| compound | method | remark | energy of W in the substitutional position above its ground-state configuration there [eV] | energy of the W–vacancy complex on Rh sites above the most stable W configuration there [eV] | relative energy of the W interstitial or interstitialcy, referenced to the most stable W state there [eV] |
|---|---|---|---|---|---|
| intergranular diffusion of W along the Σ5 (210)[001] symmetrical tilt boundary in fcc Rh | DFT (PBEsol) | the same calculation in r2SCAN missed its lab check | 0.00 | 1.16 | 1.24 |